DFT results

Within r2SCAN+rVV10, a freestanding (100)-oriented monoclinic HfO2 (P21/c) thin film with a thickness of 6 cation layers (under -3% biaxial strain, clean surfaces) (remark: not checked against measurements) is found to have a mean interplanar spacing of cation planes 1 and 2 over both film surfaces, indexed from each surface inwards of 2.277 Å, a mean interplanar spacing of cation planes 2 and 3 over both film surfaces, indexed from each surface inwards of 2.821 Å and a mean interplanar spacing of cation planes 3 and 4 over both film surfaces, indexed from each surface inwards of 2.309 Å.